First-principles data

Task: estimate the r2SCAN+SOC result for Ti2GaN in P63/mmc, hexagonal.
Answer: enthalpy of formation -1.33 eV atom⁻¹

Task: estimate the PET-OMAD-S (machine-learned potential) result for Ga6AlP3Sb4 in R3m, rhombohedral.
Answer: enthalpy of formation -0.17 eV atom⁻¹

Q: What does DFT (r2SCAN) give for BaSrAg4Ge2Si2 in Amm2?
A: The average volume per atom is 21.6 Å3/atom.

Task: estimate the hybrid DFT (HSE06) result for NiPtAg2O4 in P2/m (+3% uniaxial strain along [010]).
Answer: calculated band gap Eg 1.90 eV

Q: What does DFT (r2SCAN) give for RaPbSe2 in R-3m, rhombohedral?
A: The lowest optical-branch frequency at the BZ center (negative for an imaginary mode) is 30.98 1/cm, the average high-frequency dielectric constant is 7.476 and the directionally averaged long-wavelength refractive index is 2.734.

Q: What does MS2 give for Ti3AsN in P63/mmc, hexagonal?
A: The enthalpy of formation is -0.95 eV atom⁻¹.

Q: What does SevenNet-0 (machine-learned potential) give for AgZnVO4 in I-4, tetragonal (+1.6% biaxial (100) strain at constant perpendicular cell length) (remark: without LO-TO splitting)?
A: The highest phonon wavenumber at q = 0 (without LO–TO splitting) is 794 1/cm.

Task: estimate the DFT-PBEsol result for Zr6GaSi in Pm-3 (remark: without LO-TO splitting).
Answer: highest phonon wavenumber at q = 0 (without LO–TO splitting) 242 1/cm

Q: What does DD-r2SCANH give for KN3 in R-3m, rhombohedral?
A: The calculated band gap Eg is 7.84 eV.

Task: estimate the DFT (r2SCAN) result for NaLa2TaO6 in P21/c (+1% uniaxial strain along [100]).
Answer: strain-induced change in total energy 0.659 meV per atom and uniaxial tensile stress (negative in compression) 1.535 GPa

Q: What does DFT (r2SCAN) give for SiC3O8 in C2?
A: The longitudinal wave velocity of the polycrystalline aggregate is 8.577 km s⁻¹, the transverse wave speed cT in a polycrystalline solid is 5.613 km s⁻¹ and the ΘD (elastic) is 892.6 K.

Task: estimate the HSE12 result for CdGaAlSSe3 in P1, triclinic (+2% biaxial (001) strain at constant perpendicular cell length) (remark: without LO-TO splitting).
Answer: highest phonon wavenumber at q = 0 (without LO–TO splitting) 408 1/cm